When the etch step *CuBr + *Br → CuBr2(g) (the Cu is an adatom, and takes Br from the terrace) on Cu(111) at a terrace loading of 4.6 Br/nm² (0.88 nm² slab cell) is calculated with transition-state theory on r2SCAN+rVV10 (remark: not checked against measurements; the products lie above the transition state; the saddle may be that of another motion), the log10 k for crossing the barrier at 25 °C (k in s⁻¹) is 11.0, the log10 k for crossing the barrier at 250 °C (k in s⁻¹) is 11.7 and the log10 k for crossing the barrier at 600 °C (k in s⁻¹) is 12.0.
When the process Mo(O₂CH)₃(g) + e⁻ → Mo(O₂CH)₂(g) + O₂CH⁺(g, rearranged) + 2e⁻ is calculated with B2GP-PLYP-D3(BJ)//ωB97X-D3(BJ) (remark: not checked against measurements), the thermodynamic threshold (T = 0 K) is 11.64 eV.
We ran LAK on r2SCAN geometries on an O atom (bonded to 1 In, 1 Ga and 1 Zn; 2.82 Å from the defect) at an O vacancy holding one H (charge +1; as H on metal; the missing O was bonded to 1 In and 3 Zn; nearest metals In at 2.0 Å, Zn at 2.1 Å, Zn at 2.2 Å, Zn at 2.7 Å and Zn at 3.2 Å) in amorphous In-Ga-Zn-O (In:Ga:Zn = 3:1:1) (remark: such values missed their lab check; a learned potential made the glass) and found that its ¹⁷O quadrupole coupling C_Q (eQV_zz/h) is 3.97 MHz.
We ran ωB97M-V//ωB97X-D3(BJ) on the dissociation of an isolated CClBr₂I molecule into CBr₂I and Cl⁻ upon capture of a free electron (remark: not checked against measurements) and found that its thermodynamic threshold (T = 0 K) is -0.67 eV.